- wurtzite aluminum nitride (space group #186), C-for-N substitution adjacent to an O-for-N substitution (C(N)–O(N)), charge +1, spin 1/2, about C1 symmetry, nucleus: N with 4 Al at 1.86 to 1.94 Å, 3.08 Å from the atom with the most spin: r²SCAN on HSE06 geometries (remark: in a test radical the isotropic part was over 25% off the all-electron value) ¹⁴N isotropic hyperfine coupling constant 7.49 MHz, ¹⁴N anisotropic hyperfine constant b (A∥ = a + 2b) 3.08 MHz
- wurtzite gallium nitride, As-for-N substitution adjacent to a Ca-for-Ga substitution (As(N)–Ca(Ga)), charge 0, spin 1/2, about C3v symmetry, nucleus: N with 4 Ga at 1.94 to 1.97 Å, 3.18 Å from the atom with the most spin, mean of 3 alike: HSE06 ¹⁴N isotropic hyperfine coupling constant 8.20 MHz, ¹⁴N anisotropic hyperfine constant b (A∥ = a + 2b) 3.10 MHz, ¹⁴N nuclear quadrupole coupling constant 0.50 MHz, asymmetry of the EFG tensor 0.09, net spin within the atom's Voronoi cell 0.058 electrons, Ns↑ − Ns↓ in the atom's PAW sphere 0.004 electrons
- zinc blende boron nitride, N-on-B antisite (N(B)), charge -1, spin 1/2, about Cs symmetry, nucleus: N with 1 N at 1.43 Å and 3 B at 1.54 to 1.61 Å, 2.87 Å from the atom with the most spin, mean of 2 alike: HSE06 ¹⁴N isotropic hyperfine coupling constant 4.63 MHz, ¹⁴N anisotropic hyperfine constant b (A∥ = a + 2b) 2.98 MHz, ¹⁴N nuclear quadrupole coupling constant 3.76 MHz, asymmetry of the EFG tensor 0.11, net spin within the atom's Voronoi cell 0.040 electrons, Ns↑ − Ns↓ in the atom's PAW sphere 0.002 electrons